First-principles data

- BaMg2CdPb2 [Amm2]: DFT-r2SCAN magnetic moment 0.00 μB/atom
- SrNiMnN2 [Pmmn]: DFT-r2SCAN magnetic moment 0.00 μB/atom
- Ca3Lu2Ge3 [P63/mcm]: DFT-r2SCAN magnetic moment 0.00 μB/atom
- Ba3In2W2O12 [P-4m2]: DFT-r2SCAN magnetic moment 0.00 μB/atom